Task: estimate the r2SCAN+rVV10 result for Ir3Pt2Ni [P-1].
Answer: volume 13.9 A^3/atom

Q: What does HSE06+D3(BJ) give for TaSeS [Cm]?
A: The volume is 19.4 A^3/atom.

Task: estimate the MEAM (force field) result for MnFe3Co [Cm].
Answer: volume 11.7 A^3/atom

Q: What does r²SCAN give for Co3PdNi2 [P4/mmm]?
A: The volume is 11.5 A^3/atom.

Q: What does r2SCAN+D3(BJ) give for BiInTeS2 [Pm]?
A: The volume is 27.3 A^3/atom.

Task: estimate the rigid-ion Morse (force field) result for Zr2GeSiO8 [P2/m].
Answer: volume 10.8 A^3/atom

Q: What does PET-OMat-S (machine-learned potential) give for BaMo2O6 [P-31m]?
A: The volume is 16.0 A^3/atom.

Q: What does PET-MAD-S 1.6+D3(BJ) (machine-learned potential) give for MgHgZn2TeSe3 [P1]?
A: The volume is 26.2 A^3/atom.

Task: estimate the r2SCAN+D3(BJ) result for ZrTiSnS6 [P1].
Answer: volume 21.8 A^3/atom

Q: What does PET-OMAD-S (machine-learned potential) give for RbCd4P2Bi [C2/m]?
A: The volume is 27.3 A^3/atom.

Task: estimate the PET-MAD-S 1.6 (machine-learned potential) result for FrAt [Pm-3m].
Answer: volume 60.0 A^3/atom

Q: What does r²SCAN give for Ba4Pd4LiAg3Zn4 [R3m]?
A: The volume is 24.8 A^3/atom.

Q: What does r²SCAN give for NbPd6Au2 [Immm]?
A: The volume is 15.7 A^3/atom.

Task: estimate the PBEsol result for V6CoRh [Pm-3].
Answer: volume 12.6 A^3/atom

Q: What does PBEsol give for spinel MgSc2Se4?
A: The volume is 24.4 A^3/atom.

Task: estimate the PBEsol result for L10 CoNi [P4/mmm].
Answer: volume 10.4 A^3/atom

Task: estimate the r2SCAN+rVV10 result for CrPd2O6 [C2/m].
Answer: volume 11.1 A^3/atom

Q: What does r²SCAN give for Fe3PdPt3Ni2 [Cm]?
A: The volume is 13.4 A^3/atom.

Task: estimate the r2SCAN+D3(BJ) result for Hf3Ti2S2Se8 [C2/m].
Answer: volume 23.4 A^3/atom

Q: What does PET-OMat-S (machine-learned potential) give for Sc5Pd4Al [P4/mmm]?
A: The volume is 18.5 A^3/atom.

Q: What does r2SCAN+D4 give for Sr4In2Ga [R-3m]?
A: The volume is 36.6 A^3/atom.

Q: What does N12 give for Pb2Sn2S2TeSe [C2/m] (remark: doubtful: the cells may differ in a second way, such as a distortion that only some of them made, so their differences needn't come from the stated change)?
A: The volume is 28.2 A^3/atom.

Task: estimate the PBEsol result for K3RbAl4As4O2 [P1].
Answer: volume 22.6 A^3/atom

Task: estimate the PET-MAD-S 1.6+D3(BJ) (machine-learned potential) result for Cs2PtF4BrCl [I4mm].
Answer: volume 22.6 A^3/atom

Q: What does PBEsol give for TiNbPt6 [P4/mmm]?
A: The volume is 15.1 A^3/atom.

Task: estimate the HSEsol result for MoMn2Si [C2/m].
Answer: volume 11.5 A^3/atom

Q: What does PBEsol give for YScSe2 [R3m]?
A: The volume is 21.5 A^3/atom.

Q: What does PBEsol+SOC give for TiTa2 [I4/mmm]?
A: The volume is 17.2 A^3/atom.

Task: estimate the r²SCAN result for Zr2PtSi2 [Immm].
Answer: volume 16.9 A^3/atom

Q: What does LDA give for Sc6As4TeS [C2/m]?
A: The volume is 19.5 A^3/atom.

Task: estimate the PBEsol result for Co5CuGa4 [P4/mmm].
Answer: volume 11.3 A^3/atom

Q: What does PET-OMAD-S (machine-learned potential) give for Cu4Zn2SnPbS8 [Pm]?
A: The volume is 19.8 A^3/atom.